Computed values

alpha-ditin pyrophosphate; r²SCAN; elastic constant C11: 37.7 GPa; elastic constant C12: 29.0 GPa; elastic constant C13: 6.7 GPa; elastic constant C22: 77.8 GPa; elastic constant C23: 11.2 GPa; elastic constant C33: 58.5 GPa
MnNiP2 (space group Pmc21); r²SCAN; elastic constant C44: 118 GPa; elastic constant C55: 110 GPa; elastic constant C66: 94.1 GPa
Y2Ag3Zn (space group Pmm2); r²SCAN; elastic constant C44: 21.4 GPa; elastic constant C55: 16.5 GPa; elastic constant C66: 18.9 GPa
T2-MgAl2C2; r²SCAN; elastic constant C11: 357 GPa; elastic constant C12: 86.9 GPa; elastic constant C13: 47.8 GPa; elastic constant C33: 245 GPa; elastic constant C44: 92.3 GPa; elastic constant C14: -57.9 GPa
Y3Sc2Ru2 (space group C2/m); r²SCAN; elastic constant C44: 35.3 GPa; elastic constant C55: 18.3 GPa; elastic constant C66: 33.3 GPa; elastic constant C15: -9.4 GPa; elastic constant C25: -12.3 GPa; elastic constant C35: 6.8 GPa
K2CuF4 (potassium tetrafluorocuprate(II)) (space group Cmce); r²SCAN; elastic constant C11: 95.0 GPa; elastic constant C12: 29.9 GPa; elastic constant C13: 29.9 GPa; elastic constant C22: 62.9 GPa; elastic constant C23: 27.0 GPa; elastic constant C33: 62.8 GPa
GdAuAl4Ge2 (space group R-3m); r²SCAN; elastic constant C11: 172 GPa; elastic constant C12: 63.6 GPa; elastic constant C13: 46.8 GPa; elastic constant C33: 160 GPa; elastic constant C44: 52.1 GPa; elastic constant C14: 11.8 GPa
ordered Zr2.5Ti2.5Ge3 (space group Amm2); r²SCAN; elastic constant C44: 76.8 GPa; elastic constant C55: 78.8 GPa; elastic constant C66: 77.0 GPa
Ag3InAl2Se6 (space group I-4); r2SCAN+rVV10; elastic constant C16: 0.7 GPa
Sr3TaAs3O (space group Pnma); r2SCAN+rVV10; elastic constant C44: 13.8 GPa; elastic constant C55: 20.6 GPa; elastic constant C66: 19.4 GPa
Bi2Ru2O7 (space group Fd-3m); r²SCAN; elastic constant C11: 298 GPa; elastic constant C12: 134 GPa; elastic constant C44: 89.9 GPa
Sc4Pd2AuGa (space group R-3m); r²SCAN; elastic constant C11: 167 GPa; elastic constant C12: 88.8 GPa; elastic constant C13: 77.3 GPa; elastic constant C33: 167 GPa; elastic constant C44: 36.8 GPa; elastic constant C14: -11.5 GPa
Tm2YbS4 (space group Pnma); r²SCAN; elastic constant C44: 25.8 GPa; elastic constant C55: 40.0 GPa; elastic constant C66: 53.0 GPa
AuP2O6 (space group C2/c); r²SCAN (remark: elastically unstable); elastic constant C11: 39.7 GPa; elastic constant C12: 23.1 GPa; elastic constant C13: 23.4 GPa; elastic constant C22: 59.5 GPa; elastic constant C23: 24.9 GPa; elastic constant C33: 82.8 GPa
face-centered cubic platinum; r²SCAN; elastic constant C11: 329 GPa; elastic constant C12: 243 GPa; elastic constant C44: 55.3 GPa [experimental value: C11 = 346.7 GPa (cubic, single crystal), C12 = 251 GPa (cubic, single crystal, 298 K), C44 = 76.5 GPa (fcc)]
Hf2NbVGe2 (space group Immm); r²SCAN; elastic constant C44: 96.3 GPa; elastic constant C55: 90.9 GPa; elastic constant C66: 154 GPa
Au2HfTe3 (space group C2/m); r2SCAN+rVV10; elastic constant C44: 17.0 GPa; elastic constant C55: 24.7 GPa; elastic constant C66: 13.4 GPa; elastic constant C15: 11.3 GPa; elastic constant C25: 8.7 GPa; elastic constant C35: 9.4 GPa
V6MnNi (space group Pm-3); r²SCAN; elastic constant C11: 352 GPa; elastic constant C12: 95.2 GPa; elastic constant C44: 87.3 GPa
CrCoIr6 (space group P4/mmm); r²SCAN; elastic constant C11: 595 GPa; elastic constant C12: 119 GPa; elastic constant C13: 216 GPa; elastic constant C33: 508 GPa; elastic constant C44: 245 GPa; elastic constant C66: 143 GPa
C12H28N4O2P2 (space group P-1); r2SCAN+rVV10; elastic constant C24: -1.6 GPa; elastic constant C25: 0.3 GPa; elastic constant C26: -1.5 GPa; elastic constant C34: -2.3 GPa; elastic constant C35: 1.4 GPa; elastic constant C36: 0.8 GPa
Ti2Te2S (space group P2_1/m); r²SCAN; elastic constant C44: 45.9 GPa; elastic constant C55: 16.6 GPa; elastic constant C66: 35.5 GPa; elastic constant C15: -4.5 GPa; elastic constant C25: 4.0 GPa; elastic constant C35: 13.7 GPa
Y3PtSi3 (space group C2/m); r²SCAN; elastic constant C11: 206 GPa; elastic constant C12: 67.2 GPa; elastic constant C13: 47.7 GPa; elastic constant C22: 197 GPa; elastic constant C23: 63.9 GPa; elastic constant C33: 190 GPa
PdAuTe4 (space group P2/m); r2SCAN+rVV10; elastic constant C11: 55.0 GPa; elastic constant C12: 35.5 GPa; elastic constant C13: 15.4 GPa; elastic constant C22: 130 GPa; elastic constant C23: 26.9 GPa; elastic constant C33: 58.9 GPa
Zr3Bi (space group P2_1/m); r²SCAN; elastic constant C44: 62.4 GPa; elastic constant C55: 42.5 GPa; elastic constant C66: 61.9 GPa; elastic constant C15: -6.5 GPa; elastic constant C25: -5.1 GPa; elastic constant C35: -18.6 GPa
SrNiAl2 (space group Cmcm); r²SCAN; elastic constant C11: 144 GPa; elastic constant C12: 28.2 GPa; elastic constant C13: 41.5 GPa; elastic constant C22: 81.0 GPa; elastic constant C23: 32.9 GPa; elastic constant C33: 124 GPa
Ca2YMg9 (space group R-3m); r²SCAN; elastic constant C11: 65.3 GPa; elastic constant C12: 24.8 GPa; elastic constant C13: 19.2 GPa; elastic constant C33: 71.6 GPa; elastic constant C44: 24.4 GPa; elastic constant C14: 4.2 GPa
La2SiO4I2 (space group P-1); r2SCAN+rVV10; elastic constant C24: -0.9 GPa; elastic constant C25: 0.7 GPa; elastic constant C26: -0.2 GPa; elastic constant C34: -0.1 GPa; elastic constant C35: -0.2 GPa; elastic constant C36: 0.0 GPa
Ba3Rh2Sn4 (space group C2/m); r²SCAN; elastic constant C11: 53.3 GPa; elastic constant C12: 42.2 GPa; elastic constant C13: 24.4 GPa; elastic constant C22: 90.0 GPa; elastic constant C23: 22.0 GPa; elastic constant C33: 102 GPa
SrAl2Te2Se2 (space group Cccm); r2SCAN+rVV10; elastic constant C44: 4.4 GPa; elastic constant C55: 13.2 GPa; elastic constant C66: 24.5 GPa
scheelite-type zirconium(IV) silicate; r²SCAN; elastic constant C16: 28.5 GPa
C18H12O14Y2 (space group P-1); r2SCAN+rVV10; elastic constant C45: -3.4 GPa; elastic constant C46: 0.2 GPa; elastic constant C56: -1.3 GPa
Y3Co2B2N3 (space group I4/mmm); r²SCAN; elastic constant C11: 337 GPa; elastic constant C12: 135 GPa; elastic constant C13: 120 GPa; elastic constant C33: 366 GPa; elastic constant C44: 120 GPa; elastic constant C66: 150 GPa